First-principles data

a shorted capacitor of polar (Pca21) Hf0.5Zr0.5O2 (001) between Ti-ended TiN(111) electrodes, 8 cation planes thick, ordered alloy, rock-salt TiN strained to fit the film, abrupt single-domain model, polarization counted from cubic fluorite, with Ta in place of the metal of the electrode's first plane at its top interface, polarized toward the top interface, at the interface that the polarization points away from | r2SCAN+rVV10 (remark: not checked against measurements) | areal density of Hf(film)–Ti(electrode) contacts: 12.6 per nm² | length of the shortest contact between hafnium in the film and titanium in the electrode: 2.95 Å | avg. contact length, film Hf to electrode Ti: 3.42 Å